First-principles data

We ran HSE06 hybrid DFT on a boron-for-aluminum substitution complexed with an yttrium-for-aluminum substitution in AlN (charge -1, spin 1/2, about Cs symmetry, nucleus: Al with 4 N at 1.85 to 1.90 Å, 4.6 Å from the atom with the most spin) and found that its ²⁷Al C_Q is 2.45 MHz, its EFG asymmetry (V_xx − V_yy)/V_zz is 0.53, its net spin within the atom's Voronoi cell is 0.007 electrons, its N_s↑ − N_s↓ in the atom's PAW sphere is 0.001 electrons, its PAW-sphere p spin population of the atom is 0.002 electrons and its d-projected spin magnetization within the atom's PAW sphere is 0.001 electrons. When one impact of a neutral 25 eV Ar atom on bare α-quartz SiO2(0001), closed by siloxane bridges (incident along the normal, on a line that passes 1.66 Å from O at the top and 1.59 Å from O 0.2 Å below the top, slab at 0 K, depths below the host's highest atom, negative above it) is calculated with r2SCAN molecular dynamics (remark: one trajectory, not a mean), the nearest-neighbor distance of the projectile at t = 1.2 fs is 3.32 Å, the nearest-neighbor distance of the projectile at t = 7.1 fs is 2.78 Å, the nearest-neighbor distance of the projectile at t = 13.1 fs is 2.30 Å, the nearest-neighbor distance of the projectile at t = 19.4 fs is 1.99 Å, the nearest-neighbor distance of the projectile at t = 22.2 fs is 1.93 Å and the nearest-neighbor distance of the projectile at t = 26.8 fs is 1.92 Å. We ran DFT-LDA on yttrium and tungsten co-doped tetragonal-phase HfO2 (P42/nmc), at 12.5% and 6.25% of cation sites, respectively (zero pressure, one Hf26Y4W2O64 SQS) (remark: the same calculation in r2SCAN+rVV10 missed its lab check; the tetragonal cell is distorted, and is tetragonal only on average) and found that its energy relative to the polar orthorhombic Pca2_1 phase is -5.5 meV per formula unit. When Ge–O bond cleavage of the Ge(GeH3)2(OH)–OGeH3 cluster (native GeOx model) by OH⁻ in water (associative attack at 1 molar etchant, with 3 more water molecules included explicitly) is calculated with r2SCAN-D4/SMD//B3LYP-D4 (remark: this method missed its lab check), the Gibbs energy of activation at 25 °C taken as the largest increase from the reactants or any preceding minimum is 33.3 kJ/mol and the log10 of the Eyring rate constant per bond (s⁻¹) at 25 °C and 1 M etchant is 7.0. When C dopant on the P sublattice at the Ga-core Lomer dislocation (pure edge) in cubic GaP (F-43m, cubic) (Burgers vector 1/2⟨110⟩, line along ⟨110⟩, glide plane (001), core structure: 5/7 ring, one defect per 15.4 Å of line) is calculated with HSE06 on r2SCAN geometries (remark: the same calculation in r2SCAN missed its lab check in Si; includes the potential of a charged line, which depends on the cell; the crystal between the cell's cores is strongly sheared), the dislocation binding energy for a Fermi level 0.5 eV above the valence band maximum, positive if attractive is 0.95 eV and the dislocation binding energy for a Fermi level 1.59 eV above the valence band maximum, positive if attractive is 0.21 eV. When an In atom (bonded to 6 O at 2.10 to 2.36 Å) in amorphous In-Ga-Zn oxide (In:Ga:Zn = 2:1:1) (defect-free, quenched sample 8) is calculated with r2SCAN meta-GGA (remark: such values missed their lab check, which had only other elements; a learned potential made the glass), the indium-115 quadrupolar coupling C_Q is 133 MHz and the electric-field-gradient (EFG) asymmetry η is 0.76. We ran LAK on r2SCAN geometries on a Ga atom (bonded to 4 O; to 5 O without the defect; 2.43 Å from the defect) at an O vacancy holding one H (charge +1; as H on metal; the missing O was bonded to 2 In and 2 Ga; nearest metals In at 2.1 Å, Ga at 2.2 Å, Ga at 2.4 Å, In at 2.5 Å and Zn at 2.9 Å) in amorphous phase of In-Ga-Zn-O with 2:3:1 cation stoichiometry (remark: such values missed their lab check; a learned potential made the glass) and found that its gallium-71 quadrupolar coupling C_Q is 23.9 MHz. We ran r2SCAN molecular dynamics on the recoil ejection of HfCl from the surface of rearranged form of bare monoclinic HfO2(001), then modified (added HCl: 2.8 per nm²) (simulated at 0 K in a 1.06 nm² cell, one trajectory: HfCl (5 Hf-O bonds to the surface, Hf 2.05 Å below the highest atom) kicked as a whole along the outward normal with 17.85 eV, the departing fragment being the kicked atoms plus any ligands held on them, less any that have broken away) and found that its normal kinetic energy of the departing fragment at 122.8 fs is 2.90 eV, its normal kinetic energy of the departing fragment at 157.3 fs is 1.89 eV, its normal kinetic energy of the departing fragment at 196.3 fs is 1.77 eV, its normal kinetic energy of the departing fragment at 236.8 fs is 1.60 eV and its normal kinetic energy of the departing fragment at 282.94 fs is 1.09 eV.